According to PBEsol, Ba2MgO2I2 (I4/mmm) has a hole effective mass (harmonic mean over directions) of 0.698 m_e, an arithmetic mean of the Voigt and Reuss shear moduli of 18.76 GPa, an E_Hill of 44.79 GPa, a stiffness matrix element C11 of 80.43 GPa and a stiffness matrix element C12 of 42.68 GPa. At the r2SCAN level, SbBP2 (P3m1) shows a density of electronic states g(E) within roughly 0.2 eV on either side of the Fermi level of 0.351 states/eV per atom. According to r2SCAN, HgHfCl6 (R-3) (+1.5% uniaxial strain along [0001]) has an a-axis length of 6.340 Å, a unit-cell parameter c of 17.79 Å, a density of 4.759 g/cc, an average nearest-neighbor distance ⟨dNN⟩ of 2.488 Å, a d_min(Cl–first shell) of 2.459 Å and a distance from Cl to its farthest first-shell neighbor of 2.693 Å. At the HSE06 level, SrAlSi2 (P-3m1) (on the lattice of LaAlSi2) shows a computed E_gap of 0.00 eV. According to PBEsol, ZnIn4Sb4S (R3m) (remark: without LO-TO splitting) has a top zone-centre optical mode of 291 cm⁻¹. According to HSE06, β-zirconium molybdate (+1% uniaxial strain along [100]) has a computed minimum direct energy gap of 4.454 eV. At the MACE-MPA-0+D3(BJ) (machine-learned potential) level, Ba2SrO3 (Immm) shows a softest optical mode frequency at q = 0 (negative if unstable) of 71.69 cm⁻¹. At the PBEsol level, Sc2NiZn (Cmmm) shows an average volume per atom of 16.6 Å³ per atom.